First-principles data

1. gaseous Zn(guan)2, guan: N,N'-diisopropyl-2-dimethylamidoguanidinato: PBE0-D3(BJ) shortest Zn-N distance (centre to ligand) 2.019 Å, longest Zn-N distance (centre to ligand) 2.023 Å, intrinsic atomic orbital charge on the central Zn 1.42 e, Bader charge on the central Zn 1.18 e
2. gaseous Zn(NEtMe)2⁺, doublet, cation of: bis(ethylmethylamido)zinc: ωB97X-D3(BJ) shortest Zn-N distance (center to ligand) 1.779 Å, longest Zn-N distance (center to ligand) 1.891 Å, N-Zn-N angle 180 degrees
3. gaseous Zn(NH2)(NMe2): PBE0-D3(BJ) shortest Zn-N distance (centre to ligand) 1.791 Å, longest Zn-N distance (centre to ligand) 1.797 Å, intrinsic atomic orbital charge on the central Zn 1.34 e, Bader charge on the central Zn 1.06 e
4. gaseous Zn(Me-amd)2, Me-amd: N,N'-dimethylacetamidinato: PBE0-D3(BJ) shortest Zn-N distance (centre to ligand) 2.025 Å, longest Zn-N distance (centre to ligand) 2.028 Å, intrinsic atomic orbital charge on the central Zn 1.41 e, Bader charge on the central Zn 1.22 e